GeSb2Se2Te2 [R3m], atomically thin sheet, 1L by PBEsol (remark: doubtful: it includes the strain energy of another functional's geometry) => formation enthalpy -0.1 eV/atom
ZrSSe [C2/m], neutral native zirconium interstitial, 36-atom host supercell, chemical potentials taken from the elemental phases by LDA (remark: doubtful: it includes the strain energy of another functional's geometry) => ΔEf -2.4 eV
HfTaTe4 [P2/m] by rev-vdW-DF2 => mean density of states in a window of roughly ±0.4 eV centred on EF 0.497 states/eV per atom
FeAs2 [Pnnm], (100) surface, 13.1 Å film by LDA (remark: doubtful: it includes the strain energy of another functional's geometry) => surface energy per unit area 2.5 J/m^2
D024 TiPd3(0001), 11.3 Å thick layer by PBE => vacuum work function 5.0 eV
cubic perovskite barium metastannate, substitutional strontium on the barium site, site fraction 1/8 by PBE => unit cell dimension a 4.173 angstrom, avg. dopant–NN distance (12 neighbors) 2.916 angstrom, volume change per atom -0.646 %
ScZnAlO4(11-20) [R3m], 6.4 Å thick layer by PBE => E_vac − E_VBM 6.0 eV
In3Ga2As5 [Cm] by PBE => V/N 27 Å³/atom
α′-CoFe by PBEsol => unit cell dimension a 2.798 angstrom, mass per unit volume 8.700 g cm⁻³, average nearest-neighbor distance 2.423 angstrom, minimum nearest-neighbour distance 2.423 angstrom [measured: a = 2.85 Å (B2, 298 K), density = 8.23 g/cm³ (wairauite, calculated from X-ray cell)]
Ti3WSi8 [C2], substitutional germanium on the silicon site (next to 2 Si and 4 Ti), site fraction 1/24 by PBE => mean density of states in a window of roughly ±0.4 eV centred on EF 0.404 states/eV per atom
Ti2HfCN2 [P3m1], neutral nitrogen-on-carbon antisite defect, supercell of 24 atoms by LDA => mean density of states in a window of roughly ±0.4 eV centred on EF 0.361 states/eV per atom
Ga2AlPAs2(11-20) [P3m1], 8.0 Å thick layer by PBE => average nearest-neighbor distance 2.411 angstrom, film thickness (nucleus to nucleus) 6.637 angstrom, minimum nearest-neighbour distance 2.339 angstrom
manganese disulphide [Pa-3], neutral sulfur vacancy, 24-atom host supercell, Mn-rich regime by PBEsol => ΔEf 2.4 eV
AlCu2InO4 [P-3m1] by r²SCAN => V/N 12 Å³/atom
PtNiSi2(110) [Pmc21], 9.0 Å thick layer by PBE => average nearest-neighbor distance 2.319 angstrom, film thickness (nucleus to nucleus) 7.729 angstrom, minimum nearest-neighbour distance 2.249 angstrom
SrLa [P-6m2] by PBEsol => mean density of states in a window of roughly ±0.2 eV centred on EF 1.708 states/eV per atom, avg. Fermi velocity vF 2.293 10⁵ m/s
Ge3Si [Cm], neutral silicon vacancy (site 1 of 3), supercell of 36 atoms by LDA (remark: doubtful) => net spin magnetic moment per cell 0.242 μB, largest atomic spin magnetic moment 0.033 μB
InGaSe2 [Cm] by PBE+D3(BJ) => V/N 27 Å³/atom
CrSn2 [P6422] by PBEsol => formation enthalpy 0.3 eV/atom
tin(IV) oxide [P42/nmc], neutral interstitial fluorine atom, 24-atom host supercell, Sn-rich regime by PW91 (remark: doubtful: it includes the strain energy of another functional's geometry) => ΔEf 1.2 eV
YScTa2O8 [P2], neutral scandium-on-tantalum antisite defect (site 2 of 2), supercell of 24 atoms by PBEsol => mean outward displacement of first-shell atoms from the defect site 0.093 angstrom, maximum host-atom displacement 0.121 angstrom
ZnPS3 [C2/m], sheet, 2 layers by PET-MAD-S 1.6+D3(BJ) (machine-learned potential) => energy of cleavage 0.3 J/m^2
Mn2ZnAl(110) [P4/mmm], 7.7 Å thick layer by PBEsol => surface energy per unit area 2.1 J/m^2
cotunnite-type zirconium(IV) oxide(001) [Pnma], 12.9 Å thick layer by r²SCAN => E_vac − E_CBM 4.1 eV [measured: ZrO2 (phase not stated): electron affinity = 2.07 eV]
Sn6SiGeO16 [Pmmm] by LAK (remark: doubtful: it includes the strain energy of another functional's geometry) => enthalpy of mixing ΔH_mix from the Immm end members Sn3GeO8 and Sn3SiO8 3.270 meV/atom
α-titanium nitride iodide [Pmmn], substitutional chlorine on the iodine site, site fraction 1/8 by LDA (remark: doubtful: it includes the strain energy of another functional's geometry) => substitution energy -0.9 eV
SnSi5C6 [P3m1], neutral tin-on-silicon antisite defect (site 1 of 5), supercell of 48 atoms by HSE06@PBE => calculated largest energy gap near the Fermi level 1.594 eV, calculated highest occupied to lowest unoccupied eigenvalue gap 1.594 eV
Al2InGa3AsN5 [P3] by PBEsol => bulk modulus K 153 GPa
Ga4Al2P3As3 [P3m1], neutral aluminum-on-phosphorus antisite defect (site 3 of 3), supercell of 36 atoms by r²SCAN (remark: doubtful: the moment doesn't fit the electron count, so bands are partly filled on this k-mesh) => net spin magnetic moment per cell 1.75 μB, largest atomic spin magnetic moment 0.142 μB
Cu2InGaSe4 [I-4], Pb substituting for Cu (site 1 of 2), 1 in 8 by PBEsol => substitution energy 1.5 eV
4H-stannic sulfide, atomically thin sheet, 2L by LDA => E_vac − E_CBM 5.6 eV [measured: SnS2 (P-3m1): electron affinity = 4.16 eV (single crystal, 300 K, slight surface contamination, possible band bending, XPS and IPES)]
VTaNbC3(010) [Imm2], 6.6 Å thick layer by PET-MAD-S 1.6 (machine-learned potential) => surface energy per unit area 1.6 J/m^2